a free-standing (110) film of 8 cation layers cut from polar orthorhombic (Pca21) ZrO2, polar axis c, with 2 H2O taken up on each face per 37 Å² cell by one-shot HSE06 on r2SCAN+rVV10 orbitals and geometries (remark: not checked against measurements; sensitive to the arrangement of H) -> ionization energy shift with respect to the bare film (referenced to the bulk band edge, average of both faces) 0.57 eV
free-standing (111) slab of polar orthorhombic (Pca21) HfO2 with 5 cation layers, P along [001], double-sided H2O adsorption (3 per face) with 1 H⁺ removed at P+ and re-adsorbed at P−, all per 45 Å² cell by one-shot HSE06 on r2SCAN+rVV10 orbitals and geometries (remark: not checked against measurements; sensitive to the arrangement of H) -> ionization energy shift with respect to the bare film (referenced to the bulk band edge, average of both faces) -0.83 eV